Computed values

formula, method, remark, result
Mo₂C (010) on Te₂O₅ (001), r2SCAN+rVV10, this method failed a lab check: work of separation, work of interfacial separation 2.55 J/m2
InGaP₂ (100) [zincblende (110)]/AlInP₂ (100) [zincblende (110)] interface, r2SCAN+rVV10, not checked against measurements, VBO (InGaP₂ relative to AlInP₂) 0.26 eV; CBO (InGaP₂ relative to AlInP₂) -0.16 eV
ZrC/BAs (110) metal-semiconductor junction, r2SCAN with HSE06 band edges, this method failed a lab check: a barrier's change between two contacts on one III–V crystal; this method failed a lab check: a barrier's change between two nitrides or other such compounds on Si or Ge, Schottky barrier height for electrons 1.59 eV; Schottky barrier height for holes 0.17 eV
FeAl/BP (001) metal-semiconductor junction, r2SCAN with HSE06 band edges, this method failed a lab check: a barrier's change between two contacts on one III–V crystal; this method failed a lab check: a barrier's change between two nitrides or other such compounds on Si or Ge, Schottky barrier height for electrons 1.07 eV; Schottky barrier height for holes 0.88 eV
Ni₃Sb/AlGaN₂ (0001) metal-semiconductor junction, r2SCAN with HSE06 band edges, this method failed its lab check, Schottky barrier height for electrons 1.12 eV; Schottky barrier height for holes 3.07 eV
cubic HfO₂ (110)/NbFeSb (110) interface, r2SCAN+rVV10 with HSE06 band edges, -, VBO (HfO₂ relative to NbFeSb) -3.98 eV; CBO (HfO₂ relative to NbFeSb) 0.19 eV
HfSiO₄ with a BaTa overlayer, r2SCAN with HSE06 band edges, a learned potential made the glass; doubtful, Schottky barrier height for holes 5.255 eV
ZrN (100) on an Ag₂SiO₃ (001) substrate, r2SCAN+rVV10 with HSE06 band edges, this method failed a lab check: a barrier's change between two metals on one substrate, Schottky barrier height for electrons 0.41 eV; Schottky barrier height for holes 1.61 eV